Calculated properties

We ran r2SCAN+D3(BJ) on monoclinic CH7N7O4 in Pc, No. 7 (remark: doubtful) and found that its mean electron effective mass is 6.61 electron masses.

When monoclinic Li3VO4 in P2/c, No. 13 is calculated with r2SCAN, the mean electron effective mass is 3.38 electron masses.

When monoclinic SnPt3S8 in C2/m, No. 12 (-1.2% biaxial strain in the (100) plane) is calculated with rev-vdW-DF2, the mean electron effective mass is 0.40 electron masses.

We ran PBEsol on orthorhombic BaCaTi2O6 in Amm2, No. 38 (-1.5% biaxial strain in the (010) plane) and found that its mean electron effective mass is 0.62 electron masses.

When rhombohedral CaTe in R-3m, No. 166 is calculated with HSE06+D3(BJ), the mean electron effective mass is 0.76 electron masses.

When trigonal SrBi2O6 in P-31m, No. 162 (at 5 GPa) is calculated with MS-PBEl, the mean electron effective mass is 0.41 electron masses.

We ran r2SCAN on CsKIn2F6 in R3 (remark: doubtful: the result may have an error that comes from the set-up or the analysis) and found that its mean electron effective mass is 0.93 electron masses.

When triclinic Sr2Se3 in P-1, No. 2 is calculated with HSE06, the mean electron effective mass is 0.33 electron masses.

When Al2Te3 in I41md is calculated with r2SCAN, the mean electron effective mass is 0.40 electron masses.

We ran r2SCAN on trigonal NaLiZnO2 in P3m1, No. 156 (-2.4% uniaxial strain along [0001]) and found that its mean electron effective mass is 0.31 electron masses.

When rhombohedral ZnAl2Se4 in R-3m, No. 166 is calculated with HSE06+D3 (remark: doubtful), the mean electron effective mass is 0.38 electron masses.

We ran v2-sregTM on BiAsTe in Pnma (remark: doubtful) and found that its mean electron effective mass is 0.39 electron masses.